First-principles data

## WRh4Ir2 [C2/m, no. 12]
r2SCAN meta-GGA results
resistivity times mean free path along worst axis: 10.3 ×10⁻¹⁶ Ω m²

## SnBi3 [Pmm2, no. 25]
r2SCAN+rVV10 results
formation energy: 0.07 eV/atom

## V4Mn3Fe [Pmmm]
r2SCAN meta-GGA results
states at the Fermi level: 0.58 per eV per atom

## MnIBr [P2_1/c, no. 14]
r2SCAN+U+rVV10 results
mean Bader charge (Mn): 1.28 e
mean Bader charge (I): -0.59 e
mean Bader charge (Br): -0.69 e

## FePtSnO6 [P4_2nm, no. 102], 119Sn Mössbauer spectrum
r2SCAN meta-GGA results
isomer shift against CaSnO3 or SnO2 (Sn): 0.23 mm/s
quadrupole splitting (Sn): -0.62 mm/s
field gradient Vzz (Sn): 7.54 ×10²¹ V/m²
field gradient's asymmetry (Sn): 0.04

## Ca2Zn5Sn [Cmcm]
r2SCAN meta-GGA results
volume: 20.4 Å³/atom

## AuPS2 [Cm, no. 8]
r2SCAN+rVV10 results
electron mass within layers: 0.31 m_e
electron density of states mass: 1.3 m_e
effective density of conduction states at 300 K: 3.9e+19 per cm³
distance to the next conduction band: 3.03 eV
hole mass: 0.85 m_e
hole mass within layers: 0.73 m_e

## LaIrAl3 [I4mm, no. 107]
r2SCAN meta-GGA results
field gradient Vzz (La): 10.6 ×10²¹ V/m²
field gradient's asymmetry (La): 0.00
quadrupole coupling size (La): 52.6 MHz
highest NQR line (La): 11.3 MHz